First-principles data

We ran ωB97X-D3(BJ) on gaseous Sn(SiMe3)Cl3⁺ (doublet, cation of: trichloro(trimethylsilyl)tin) and found that its distance between Sn and Si is 2.809 Å, its distance from the tin centre to a ligand chlorine atom is 2.265 Å, its Cl–Sn–Cl angle is 114 degrees, its minimum Cl-Sn-Si angle is 104 degrees and its largest Cl–Sn–Si bond angle is 105 degrees.
We ran ωB97X-D3(BJ) on gaseous Sn(SiH3)⁻ (triplet, anion of: (silyl)tin) and found that its distance between Sn and Si is 2.596 Å.